Simulation summary

- NaLaRhH6 (space group Pmmm): GGA-PBEsol lowest plasma frequency of any direction 1.03 eV, highest plasma frequency of any direction 5.40 eV, root-mean-square Fermi velocity 7.81 10⁵ m/s, resistivity times mean free path 37.3 10⁻¹⁶ Ω m², resistivity times mean free path, along the best axis 15.2 10⁻¹⁶ Ω m², resistivity times mean free path, along the worst axis 199.8 10⁻¹⁶ Ω m²
- CaNiAl4 (space group Cmcm): r²SCAN phonon-limited resistivity at 300 K along the best direction in r2SCAN 8.11 μΩ cm, ratio of the highest to the lowest resistivity by direction in r2SCAN 2.77, phonon-limited resistivity at 77 K by Ziman's formula 1.66 μΩ cm, rise of the phonon-limited resistivity with temperature at 300 K in r2SCAN 0.378 % per K, Drude lifetime of the electrons at 300 K in r2SCAN 13.9 fs, plasma energy in r2SCAN 5.25 eV